Computed values

harmonic transition-state theory on r2SCAN+rVV10//rev-vdW-DF2 gives the bond-breaking step Si$_2$H$_6$* → SiH$_3$SiH$_2$* + H* on silicon-precovered ruthenium (10$\bar{1}$5), 5.9 Si nm⁻² (1.35 nm² cell) (remark: the same calculation in rev-vdW-DF2 missed its lab check on clean surfaces' barriers; an adsorbate has partly split) a log10 of the backward rate constant in site⁻¹ s⁻¹ at 300 °C and unit coverages of 2.5.
PBE0-D3(BJ)/SMD//B3LYP-D4 predicts that the aqueous cleavage of the Si-N bond of SiF2-NH in the ring SiF2NH(SiH2NH)3 (a cluster model of silicon nitride) by water (helped by H3PO4) (3 further explicit waters, etchant at 1 mol/L, associative path) (remark: this method missed its lab check) has a Gibbs free energy of intermediate 7 (adduct) relative to the separated reactants at 25 °C of 6.5 kJ mol⁻¹, a Gibbs energy of the eighth transition state relative to the separated reactants (H transfer, 25 °C) of 7.9 kJ/mol, a Gibbs energy of the eighth intermediate relative to the separated reactants (adduct, 25 °C) of -0.6 kJ/mol, a Gibbs energy of the ninth transition state relative to the separated reactants (Si-N breaks, 25 °C) of 18.7 kJ/mol and a relative free energy of the product complex (PC) at 25 °C, with the sum of the isolated reactants set to zero of -37.5 kJ mol⁻¹.
PBE0-D3(BJ) on r2SCAN+rVV10 geometries predicts that the reaction Sr-O + NH3 → Sr-NH2 + H-O of one molecule with one Sr-O bond in vitreous SrTiO$_3$ (at one 2.5 Å bond picked as typical, with the attacked Sr bonded to 8 O, and the leaving O to 1 Ti and 4 Sr at angles of 87°, 95°, 104° and 105° to the bond) (remark: barely checked against measurements; a learned potential made the glass; other bonds change too; probably about 0.2 eV too low, to judge by coupled cluster on molecules; the search is unsure in glasses with a metal; the attacked bond doesn't fully break) has a saddle-point energy (isolated molecule + pristine glass taken as zero) of 1.74 eV.
RPBE on rescaled r2SCAN geometries gives a freestanding 1.78-nm-thick (111)-oriented thin film of cubic OsSi (#221) (21 atomic layers, both faces Si-terminated, 300 K, current along [10-1]) (remark: not checked against measurements) a width-normalized ballistic conductance at ΔE$_F$ = -0.2 eV of 13.4 G₀/nm, a width-normalized ballistic conductance at ΔE$_F$ = -0.1 eV of 13.0 G₀/nm, a width-normalized ballistic conductance at ΔE$_F$ = +0.1 eV of 9.19 G₀/nm and a width-normalized ballistic conductance at ΔE$_F$ = +0.2 eV of 8.41 G₀/nm.
HSE06 on r2SCAN geometries gives an In atom (bonded to 5 O; to 6 O without the defect; 2.51 Å from the defect) at an O vacancy (charge +2; the missing O was bonded to 3 In and 2 Zn; nearest metals In at 2.3 Å, Zn at 2.5 Å, In at 2.5 Å, Zn at 2.5 Å and In at 2.6 Å) in amorphous In-Ga-Zn oxide (In:Ga:Zn = 4:1:1) (remark: such values missed their lab check, which had only other elements; a learned potential made the glass; includes a lasting rearrangement of the glass) a C_Q (e²qQ/h) of ¹¹⁵In of 194 MHz.
HSE06 predicts that a near-interfacial O_i defect in the SiO$_2$-on-4H-SiC(1$\bar{1}$00) structure (0.0 Å into the 4H-SiC from interface 2, bonded to 2 Si at charge +1, bonded to 2 Si at charge -2) (remark: one site in one model; a metastable level; its rebonding leaves an atom further out short of a bond; the defect moves or rebonds away from this site; its depth differs with its charge; this method missed its lab check) has a -1/-2 trap level above the valence band edge of 4H-SiC of 1.82 eV, an energy of the 4H-SiC CBM above the -1/-2 transition level of 1.31 eV, a thermodynamic charge-state transition energy (-1/-2) measured from the valence band top of amorphous SiO$_2$ of 4.28 eV and a trap level (-1/-2) below E$_C$ of a-SiO$_2$ of 3.19 eV.
HSE06 gives a pair made of a B vacancy and an O dopant on a N site (VB–ON) in h-BN (#194) (at the measured lattice, charge -1, spin 1/2, about C2v symmetry, nucleus: O with 2 B at 1.36 to 1.37 Å, part of the defect, 2.71 Å from the atom with the most spin) a l = 1 component of the spin population in the atom's PAW sphere of -0.001 electrons.
optB86b-vdW gives a bilayer of GaSe-type Ga2SeTe (Te-Ga-Ga-Se from the bottom) on ZrSe2 in AbC CbbC stacking (sites lettered from the bottom, anions in capitals, strained to a common lattice) (remark: not checked against measurements; rough, as the gap is nearly or fully closed) an electrostatic potential jump from the vacuum below to the vacuum above of 38.7 mV.
HSE06 gives Zr on Si's site next to interstitial F in alpha-quartz SiO2 (P3221) (charge 0, spin 1/2, about C1 symmetry, nucleus: Si with 4 O at 1.60 to 1.67 Å, 1.67 Å from the atom with the most spin) a site spin magnetisation (Voronoi-cell integration) of -0.010 electrons, a spin-up minus spin-down s occupation in the atom's PAW sphere of -0.003 electrons, a l = 1 component of the spin population in the atom's PAW sphere of -0.007 electrons and a d-projected spin magnetization within the atom's PAW sphere of -0.002 electrons.
RPBE on r2SCAN+rVV10 geometries gives a shorted capacitor of polar (Pca21) ZrO2 (001) between Ti-ended TiN(111) electrodes (8 cation planes thick, rock-salt TiN strained to fit the film, abrupt single-domain model, polarization counted from cubic fluorite, with 1 O removed for each outermost cation at its top interface, polarized away from the top interface) (remark: not checked against measurements; a band edge is near the Fermi level in r2SCAN+rVV10, so carriers may spill into the film; electrons in the film probably pin an interface's barrier; a band edge is near the Fermi level in r2SCAN+rVV10, so carriers may spill into the film in the reference capacitor; electrons in the film probably pin an interface's barrier in the reference capacitor) a change in electron barrier height at the top interface relative to the stoichiometric interface of 0.25 eV.
PBEsol on HSE06 geometries predicts that a pair made of a Ge dopant on an Al site and a Cl dopant on an O site (GeAl–ClO) in alpha-Al$_2$O$_3$ (#167) (charge +1, spin 1/2, about C1 symmetry, nucleus: O with 3 Al at 1.83 to 1.97 Å and 1 Ge at 2.01 Å, 2.01 Å from the atom with the most spin) (remark: this charge is never the stable one) has an isotropic hyperfine interaction with the oxygen-17 nucleus of -114 MHz, an anisotropic ¹⁷O hyperfine coupling constant b (A∥ = a + 2b) of -20.5 MHz, a C$_Q$(¹⁷O) of 2.42 MHz and a site spin magnetisation (Voronoi-cell integration) of 0.128 electrons.
HSE06 on r2SCAN geometries predicts that an O atom (bonded to 3 In and 1 Zn; 2.82 Å from the defect) at interstitial H (charge -1; as a hydroxyl; nearest metals Zn at 2.1 Å, Zn at 2.4 Å, In at 2.7 Å, In at 2.8 Å and In at 2.9 Å) in amorphous indium zinc oxide with an atomic In:Zn ratio of 2:1 (remark: such values missed their lab check; a learned potential made the glass; it may ionize in a larger cell; metals trap two of the electrons, and in HSE06 such forms are almost never as stable as charge +1) has a ¹⁷O QCC (C_Q) of -2.25 MHz.